ordered CsSnBrCl₁.₅I₀.₅ (Amm2, #38)
functional: SCAN
remark: doubtful: it includes the strain energy of another functional's geometry
energy of mixing from Cs2Sn2Cl5I and Cs2Sn2Br5I in the Amm2 structure: -4.028 meV/atom

ordered CsSnBr₂Cl₀.₅I₀.₅ (Amm2, #38)
functional: HSE
remark: doubtful: the cell and its end members may not have kept one structure
energy of mixing from Cs2Sn2Cl5I and Cs2Sn2Br5I in the Amm2 structure: -0.676 meV/atom